First-principles data

HfZr2Fe3 (#123)
functional: r2SCAN meta-GGA
magnitude of the Zr quadrupole coupling constant: 3.55 MHz
highest zero-field quadrupole resonance frequency of the Zr nuclei: 1.07 MHz

MgHf2Co3 (P4/mmm)
functional: r2SCAN meta-GGA
magnitude of the Hf quadrupole coupling constant: 414 MHz
highest zero-field quadrupole resonance frequency of the Hf nuclei: 88.6 MHz